Simulation summary

hexagonal GaInO3 in P63/mmc was studied in r²SCAN, where its min. optical phonon freq. at Γ (imag. as negative) equals 86.81 1/cm, its ⟨ε_∞⟩ equals 4.093, its orientationally averaged refractive index in the long-wavelength limit equals 2.023 and its refractive index difference n_e − n_o equals -0.015.
Zn3CaSeTe3 in R3m (-1.6% biaxial strain parallel to (0001)) was studied in GGA-PBEsol, where its min. optical phonon freq. at Γ (imag. as negative) equals 14.98 1/cm, its ⟨ε_∞⟩ equals 7.492 and its orientationally averaged refractive index in the long-wavelength limit equals 2.737.
orthorhombic lanthanum yttrium oxide in Pnma (at 6 GPa) was studied in r2SCAN+D3(BJ)-ATM, where its min. optical phonon freq. at Γ (imag. as negative) equals 74.70 1/cm, its ⟨ε_∞⟩ equals 4.284 and its orientationally averaged refractive index in the long-wavelength limit equals 2.070.
Pb2SeTe in P4/nmm was studied in HSE, where its min. optical phonon freq. at Γ (imag. as negative) equals -42.71 1/cm.
PbCdC4N4S4 in C2 was studied in SevenNet-l3i5 (machine-learned potential), where its min. optical phonon freq. at Γ (imag. as negative) equals 35.77 1/cm.
KICl in Cm was studied in GGA-PBEsol, where its min. optical phonon freq. at Γ (imag. as negative) equals 10.69 1/cm, its ⟨ε_∞⟩ equals 3.320 and its orientationally averaged refractive index in the long-wavelength limit equals 1.822.
Within PBEsol+D3, α-magnesium chloride (under +5.4% shear between [1-100] and [11-20]) is found to have a min. optical phonon freq. at Γ (imag. as negative) of 158.2 1/cm.
Cr8Ta3Hf in P-4m2 was studied in GGA-PBEsol, where its min. optical phonon freq. at Γ (imag. as negative) equals 111.0 1/cm.
Within GGA-PBEsol, Au2YSi2 in I4/mmm (under +6.75% shear between [110] and [001]) is found to have a min. optical phonon freq. at Γ (imag. as negative) of 52.43 1/cm.
Within r2SCAN+rVV10, Pt2SnSSe5 in P3m1 is found to have a min. optical phonon freq. at Γ (imag. as negative) of 21.36 1/cm.
Within PET-MAD-S 1.6 (machine-learned potential), Be2LiKAs2 in P-3m1 is found to have a min. optical phonon freq. at Γ (imag. as negative) of 74.55 1/cm, a lattice thermal conductivity at room temperature, averaged over x, y and z of 7.670 W m⁻¹ K⁻¹, a κ_L (⊥ c, 300 K) of 10.17 W m⁻¹ K⁻¹, a lattice thermal conductivity κ_L along c at room temperature of 2.675 W m⁻¹ K⁻¹ and a κ_l,avg (300 K, no isotope scattering) of 7.738 W m⁻¹ K⁻¹.
AgSnF6 in P-1 was studied in r²SCAN, where its min. optical phonon freq. at Γ (imag. as negative) equals 84.40 1/cm.
HfSi2O6 in Cm was studied in r²SCAN, where its min. optical phonon freq. at Γ (imag. as negative) equals 160.3 1/cm, its ⟨ε_∞⟩ equals 3.718 and its orientationally averaged refractive index in the long-wavelength limit equals 1.928.
SnCaN2O8 in C2/m was studied in GGA-PBEsol, where its min. optical phonon freq. at Γ (imag. as negative) equals -117.0 1/cm, its ⟨ε_∞⟩ equals 3.575 and its orientationally averaged refractive index in the long-wavelength limit equals 1.891.
Sc2Te in I4/mmm (-3% biaxial strain in the (001) plane) was studied in r²SCAN, where its min. optical phonon freq. at Γ (imag. as negative) equals 93.25 1/cm.
Ti3C in R-3c was studied in HSE, where its min. optical phonon freq. at Γ (imag. as negative) equals -157.1 1/cm.
Within GGA-PBEsol, Ga3InP4 in P3m1 (-2.4% biaxial strain parallel to (10-10)) is found to have a min. optical phonon freq. at Γ (imag. as negative) of 45.47 1/cm.
Within MACE-MPA-0 (machine-learned potential), BaSrBr2 in R-3m (remark: doubtful: it relaxed to a cell whose proportions differ from the given one's by over 8%) is found to have a min. optical phonon freq. at Γ (imag. as negative) of 13.01 1/cm.
CaLi2Si in F-43m was studied in GGA-PBEsol, where its min. optical phonon freq. at Γ (imag. as negative) equals 182.7 1/cm and its refractive index difference n_e − n_o equals 0.000.
Within SevenNet-l3i5 (machine-learned potential), NbNi in P21/m (at the lattice parameters of NiHf) (remark: doubtful) is found to have a min. optical phonon freq. at Γ (imag. as negative) of 40.46 1/cm.
InRh2Ba in R-3m was studied in GGA-PBEsol, where its min. optical phonon freq. at Γ (imag. as negative) equals 48.84 1/cm, its phonon resistivity ρ_ph perpendicular to c at room temperature equals 37.51 μΩ cm, its phonon-induced electrical resistivity in the c direction at room temperature equals 136.9 μΩ cm, its EPC constant λ equals 0.846 and its electron mean free path (EMFP) at room temperature equals 5.042 nm.
Zn3CdSe4 in R3m (+1.2% biaxial strain parallel to (11-20)) was studied in Stillinger-Weber (force field), where its min. optical phonon freq. at Γ (imag. as negative) equals 49.10 1/cm.
Within rVV10, 3R-niobium disulfide in R3m (under +0.75% shear between [11-20] and [1-100]) is found to have a min. optical phonon freq. at Γ (imag. as negative) of 202.2 1/cm.
calcium titanate-type magnesium aluminate was studied in GGA-PBEsol, where its min. optical phonon freq. at Γ (imag. as negative) equals 112.1 1/cm, its lattice thermal conductivity at room temperature, averaged over x, y and z equals 14.76 W m⁻¹ K⁻¹ and its κ_l,avg (300 K, no isotope scattering) equals 14.91 W m⁻¹ K⁻¹. Experiment gives MgAl2O4 (spinel, Fd-3m) a thermal conductivity of 14.6 W/(m K) (298 K).
Zn4ScCa in Pmmm was studied in PET-MAD-S 1.6 (machine-learned potential), where its min. optical phonon freq. at Γ (imag. as negative) equals 88.97 1/cm.
ZrMgTeO6 in P312 (+2% biaxial strain parallel to (11-20)) was studied in GGA-PBEsol, where its min. optical phonon freq. at Γ (imag. as negative) equals 54.28 1/cm.
NiAuFe in I4mm was studied in HSE, where its min. optical phonon freq. at Γ (imag. as negative) equals 92.75 1/cm.
Sc6TeSe12 in R-3 was studied in GGA-PBEsol, where its min. optical phonon freq. at Γ (imag. as negative) equals 53.76 1/cm.
TaVMoRu in P4mm (+0.5% biaxial strain in the (100) plane) was studied in PET-MAD-S 1.6 (machine-learned potential), where its min. optical phonon freq. at Γ (imag. as negative) equals 123.5 1/cm.
AuCa2 in I4/mmm was studied in GGA-PBEsol, where its min. optical phonon freq. at Γ (imag. as negative) equals 115.3 1/cm, its phonon resistivity ρ_ph perpendicular to c at room temperature equals 11.91 μΩ cm, its phonon-induced electrical resistivity in the c direction at room temperature equals 11.23 μΩ cm, its EPC constant λ equals 0.237 and its electron mean free path (EMFP) at room temperature equals 12.10 nm.
KH4WNS4 in I-4 was studied in r2SCAN+D3(BJ), where its min. optical phonon freq. at Γ (imag. as negative) equals 43.99 1/cm.
InAg2Au3 in P-6m2 was studied in r²SCAN, where its min. optical phonon freq. at Γ (imag. as negative) equals 29.59 1/cm.